First-principles data

ordered Mg₀.₂₅Hg₀.₂₅Zn₀.₅Se (I4̄2m) was studied in DFT-HSE06, where its computed least direct gap equals 1.94 eV and its computed band gap with spin-orbit coupling equals 1.81 eV.

Within r2SCAN+U, by a search for non-collinear orders, double perovskite Ba₂MnMoO₆ (Fm3̄m) is found to have a net moment with spins free to turn of 0.00 μB per formula unit.

Ti₄SiC₂ (Cmcm) was studied in linear response in r2SCAN, where its electron-phonon coupling λ in r2SCAN equals 0.31.

Ca₅Si₂N₆ (C2/m) was studied in DFT-r2SCAN, where its energy of formation equals -1.3 eV per atom.

SrZrSe₃ (strontium zirconium selenide) (Pnma) was studied in DFT-r2SCAN, where its volume equals 26 Å³ per atom.

Within DFT-r2SCAN, fluorite cadmium fluoride (Fm3̄m) is found to have a density of 6.39 g/cm³, an energy above competing phases of -860 meV/atom and a cohesive energy of 3.44 eV/atom. Measurements on it find a density of 6.3 g/cm³ (298 K) and a cohesive energy of 229.8 kcal/mol, or 3.322 eV per atom.

LiSi3P3 (Pmc21) was studied in DFT-HSE06, where its computed least direct gap equals 1.60 eV.

Within the RPA on formation and cohesion (on r2SCAN's orbitals), sulvanite Cu3VS4 (P-43m) is found to have a formation energy by the RPA of -0.659 eV per atom.

Within DFT-r2SCAN, AgCr₂S₄ (Fd3̄m) is found to have a bulk modulus of 87 GPa.

the (010) Mn₃Fe₅ surface (Cmmm) was studied in DFT-r2SCAN, where its surface energy equals 2.2 J/m².

Within DFT-r2SCAN, KFeAlH₆ (Imma) is found to have a density of 2.72 g/cm³, an energy above competing phases of 93 meV/atom and a cohesive energy of 2.70 eV/atom.

Li₂CaI₄ (Cmmm) was studied in r2SCAN+rVV10, where its volume equals 32 Å³ per atom.